1T-platinum diselenide, ultrathin sheet, number of layers: 4; DFT-PBE (remark: doubtful); work function 4.54 eV
Co3AlFe2 in P-3m1; DFT-PBE (remark: doubtful: it includes the strain energy of another functional's geometry); formation enthalpy -0.25 eV atom⁻¹
L10 NiFe in P4/mmm, (110) surface, 5.2 Å film; WC; net magnetization 1.74 μ_B/atom
ordered Si1.5Ge0.5C in P21, bismuth on the germanium site, 1 out of 4; DFT-PBEsol; density of states N(E) averaged over approximately E_F ± 0.4 eV 0.146 states/eV per atom
NiRuSi4 in P4/mmm, (101) face, 9.6-Å-thick slab; PW91; work function 4.94 eV
NbTaLi2O6 in Amm2, (010) face, 6.6-Å-thick slab; DFT-PBEsol; CBM depth below vacuum 3.85 eV
WC-type tungsten mononitride, (11-20) face, 5.7-Å-thick slab; DFT-PBEsol; surface energy per unit area 2.03 J m⁻²
NbO (niobium monoxide) in Pm-3m, antimony on the niobium site, doped with 8.33% antimony; DFT-PBEsol; density of states N(E) averaged over approximately E_F ± 0.4 eV 0.396 states/eV per atom
Rh2Ru5 in C2/m; PET-OMat-S (machine-learned potential) (remark: without LO-TO splitting); highest optical phonon frequency at Γ 209 cm-1
monoclinic nickel diphosphide, (001) face, 9.7-Å-thick slab; DFT-PBEsol; surface energy per unit area 1.81 J m⁻²
Cu2O in Pn-3m, (111) surface, 9.8 Å film; DFT-PBEsol; mean NN distance 1.829 Å; vertical distance between the film's topmost and bottommost nuclei 8.680 Å; closest atom–atom distance 1.806 Å
Al2W3TiC2 in P-3m1, oxygen on the carbon site (site 1 of 3), doped with 25% oxygen; DFT-PBE; density of states N(E) averaged over approximately E_F ± 0.4 eV 0.501 states/eV per atom
ordered Hf0.5Zr0.5O2 in Pmmn, (100) face, 3.5-Å-thick slab; DFT-PBE; CBM depth below vacuum 2.45 eV
MnAsO3 in R3m, (11-20) surface, 8.2 Å film; DFT-PBEsol; surface energy per unit area 0.62 J m⁻²
SnGeSe2 in Pmc21, sheet, 1 layer; rev-vdW-DF2 (remark: doubtful); CBM depth below vacuum 3.45 eV
SnMg2SiN4 in I-4, (100) face, 4.7-Å-thick slab; hybrid DFT (HSE06); computed E_g^dir 1.748 eV
Ni3CoSi8 in C2/m; DFT-PBE; a-axis length 6.629 Å; unit-cell parameter b 3.827 Å; cell length c 12.69 Å
sylvanite AgAuTe4, neutral interstitial hydrogen, 24-atom host supercell, chemical potentials taken from the elemental phases; DFT (r2SCAN) (remark: doubtful: it includes the strain energy of another functional's geometry); ΔE_f 0.94 eV
CuZrSiAs in P4/nmm, nickel on the silicon site, doped with 12.5% nickel; DFT (r2SCAN); density of states N(E) averaged over approximately E_F ± 0.4 eV 0.239 states/eV per atom
ordered KCl0.5I0.5 in R-3m, (11-20) face, 11.4-Å-thick slab; WC; CBM depth below vacuum 1.07 eV
Ru2TaTi in P4/mmm; PET-MAD-S 1.6 (machine-learned potential); bulk modulus 161 GPa
InScSb2Te6, neutral antisite indium on the antimony sublattice (site 1 of 2) in a sheet, 20-site supercell; DFT-PBE; computed largest eigenvalue gap in the neighborhood of the Fermi level 0.296 eV; computed highest occupied to lowest unoccupied eigenvalue gap 0.296 eV
BiSb3Se2Te2S2, ultrathin sheet; HSE06@PBE; computed E_gap 1.06 eV
TaZr in Cmmm, (010) face, 9.5-Å-thick slab; DFT-PBEsol; work function 4.16 eV
1T-TiSe2 in P-3m1, sheet, 2 layers; DFT (LDA) (remark: doubtful); work function 5.62 eV
NiRuGe2 in Pmn21, (010) face, 5.6-Å-thick slab; DFT (r2SCAN); work function 4.66 eV
GaAl2As3 in Imm2; DFT (r2SCAN); a-axis length 4.014 Å; unit-cell parameter b 12.04 Å; cell length c 5.671 Å; crystal density 4.223 g/cc; mean NN distance 2.456 Å; closest atom–atom distance 2.455 Å
SnSi4C3Ge2 in R3m, P substituting for Ge (site 1 of 2), 1 in 8; GFN1-xTB (tight binding); density of states N(E) averaged over approximately E_F ± 0.4 eV 0.104 states/eV per atom
InS (indium monosulfide) in C2/m, ultrathin sheet, number of layers: 2; DFT (LDA); ionisation energy 5.93 eV
PbGeSi4N8 in Pm; PET-MAD-S 1.6 (machine-learned potential) (remark: doubtful: the cell and its end members may not have kept one structure); formation energy referenced to the Pm phases of GeSi2N4 and PbSi2N4 40.25 meV/atom
hcp Pb in P63/mmc, (0001) surface, 11.7 Å film; DFT-PBEsol; density of states N(E) averaged over approximately E_F ± 0.2 eV 0.603 states/eV per atom
Ga2InAu2, (0001)-oriented slab, thickness: approx. 13 Å, indexing: ordered cell, substitution: Ge for outermost Ga; DFT (LDA); work function 4.57 eV